According to r2SCAN, an As_Ge-In_Ge pair in alpha-Ge (at the measured lattice, charge 0) (remark: such values missed their lab check; one k-point can split like atoms by about 0.3 eV) has a mean initial-state Ge 2p binding energy shift of 3 atoms at 3.1 Å from the defect centre, relative to the pristine crystal of 0.35 eV, a mean initial-state Ge 2p binding energy shift of 3 atoms at 3.2 Å from the defect centre, relative to the pristine crystal of -0.43 eV, a mean initial-state Ge 2p binding energy shift of 2 atoms at 4.2 Å from the defect centre, relative to the pristine crystal of 0.08 eV, an initial-state Ge 2p core-level binding energy shift relative to the pristine crystal, averaged over 3 atoms at 5.1 Å from the defect center (lower value of 2 inequivalent site types at that distance) of -0.08 eV and a mean Ge 2p BE shift vs. defect-free bulk in the initial-state approximation (3 atoms 5.1 Å from the defect centre, higher-valued of 2 groups at this distance) of 0.05 eV.